Simulation summary

1. hexagonal IrLuSn (P$\bar{6}$2m, No. 189), r2SCAN lattice parameters and atomic positions: PBEsol + Boltzmann transport with a constant mean free path (remark: not checked against measurements) transverse orbital magnetoresistance Δρ/ρ (averaged over three axes, with field times mean free path at 100 T nm) 1.5 %, transverse orbital magnetoresistance Δρ/ρ (averaged over three axes, with field times mean free path at 1000 T nm) 34 %, longitudinal orbital magnetoresistance Δρ/ρ (averaged over three axes, with field times mean free path at 100 T nm) 0.71 %, longitudinal orbital magnetoresistance Δρ/ρ (averaged over three axes, with field times mean free path at 1000 T nm) 14 %
2. orthorhombic Ag$_{3}$Ga$_{8}$Y$_{3}$ (Immm, No. 71), r2SCAN-optimized geometry with lattice parameters a < b < c: HSE06 + Boltzmann transport with a constant mean free path (remark: not checked against measurements) transverse orbital magnetoresistance Δρ/ρ (averaged over three axes, with field times mean free path at 100 T nm) 4.0 %, transverse orbital magnetoresistance Δρ/ρ (averaged over three axes, with field times mean free path at 1000 T nm) 84 %, longitudinal orbital magnetoresistance Δρ/ρ (averaged over three axes, with field times mean free path at 100 T nm) 1.8 %, longitudinal orbital magnetoresistance Δρ/ρ (averaged over three axes, with field times mean free path at 1000 T nm) 27 %
3. trigonal I$_{2}$La$_{2}$P (P$\bar{3}$m1, No. 164), r2SCAN lattice parameters and atomic positions: LAK + Boltzmann transport with a constant mean free path (remark: not checked against measurements; without dispersion, so weakly bound layers or chains may lie too far apart) transverse orbital magnetoresistance Δρ/ρ (averaged over three axes, with field times mean free path at 100 T nm) 0.52 %, transverse orbital magnetoresistance Δρ/ρ (averaged over three axes, with field times mean free path at 1000 T nm) 34 %, longitudinal orbital magnetoresistance Δρ/ρ (averaged over three axes, with field times mean free path at 100 T nm) 0.21 %, longitudinal orbital magnetoresistance Δρ/ρ (averaged over three axes, with field times mean free path at 1000 T nm) 13 %
4. face-centered cubic Al, r2SCAN lattice parameters and atomic positions: PBEsol + Boltzmann transport with a constant mean free path (remark: not checked against measurements) transverse orbital magnetoresistance Δρ/ρ (averaged over three axes, with field times mean free path at 100 T nm) 0.88 %, transverse orbital magnetoresistance Δρ/ρ (averaged over three axes, with field times mean free path at 1000 T nm) 22 %, longitudinal orbital magnetoresistance Δρ/ρ (averaged over three axes, with field times mean free path at 100 T nm) 0.50 %, longitudinal orbital magnetoresistance Δρ/ρ (averaged over three axes, with field times mean free path at 1000 T nm) 9.7 %